Simulation summary

Formula, Space group, Case, Functional, Remark, Result
CsScHf3N5, R3m, -, DFT (r2SCAN), -, volume 14 Å³ per atom
Bi7 Mg8, "P-3m1, No. 164", -, r2SCAN+rVV10, -, bulk modulus 42 GPa
Tm2CrO6, C2/c, -, DFT (r2SCAN), 4f moments left out, net moment 0.0 μB per atom
Bi3 Pd1, "C2/c, No. 15", "(100) surface, sites: 1", "RPA, on RPBE's structures", relaxed again into space group Ibca, adsorption energy of O in the RPA 1.49 eV; adsorption energy of OH in the RPA 0.72 eV; adsorption energy of O less that of OH in the RPA 0.77 eV
InGa3S4, R3m, no spin, DFT (r2SCAN), -, density 3.95 g/cm³; cohesive energy 3.56 eV/atom
Co3 Pd2 Ru1, "P-3m1, No. 164", -, DFT (r2SCAN), -, volume 13 Å³ per atom
Be3 S1 Se2, "Cmc21, No. 36", -, hybrid DFT (HSE06), -, calculated least direct gap 4.22 eV
Cu2 Pa1 Rb1 S4, "C2/m, No. 12", -, an optimally tuned hybrid with spin-orbit coupling, -, calculated band gap 2.0 eV
V4WSi3, I4/mcm, -, DFT (r2SCAN), -, shear modulus 138 GPa; Young's modulus 342 GPa
LiFeCrO4, Pnma, -, r2SCAN+U, -, shear modulus 58 GPa; Young's modulus 149 GPa
Ag1 Mo1 O8 Te1 V1, "C2, No. 5", -, DFT (r2SCAN), -, bulk modulus 49 GPa
ScHf7N10, Pm, (010) surface, DFT (r2SCAN), -, surface energy 1.4 J/m²